Computed values

* clean Ru(0001) surface versus an a-HfO2 surface with 6.7 OH groups per nm², initial uptake of tetrakis(tert-butoxo)hafnium after the inhibitor (dimethylamino)trimethylsilane (100 Pa; a full layer wherever it stays), precursor gas at 10 Pa: transition-state theory on rev-vdW-DF2//r2SCAN+rVV10 (no better than guessing on published processes) (remark: this method missed its lab check on sticking probabilities; first steps on ideal surfaces, not a film's selectivity; one patch of a glass that a learned potential made; this approach missed its lab check on selectivity; uptake on HfO2 is rough; uptake on Ru(0001) may be too high) log10 of the Ru(0001)/HfO2 uptake rate ratio at 150 °C 3.5, log10 of the Ru(0001)/HfO2 uptake rate ratio at 250 °C 3.3